DFT results

- La$_{2}$Zn$_{4}$InGa$_{3}$ [P$\bar{4}$m2], N$_\text{i}^{0}$, 30-atom cell: r²SCAN maximum host-atom displacement 0.310 Å
- Y$_{3}$CoTe(110) [P2$_{1}$/m], 10.4 Å film: PET-OMat-S (machine-learned potential) E$_{surf}$ 1.0 J m⁻²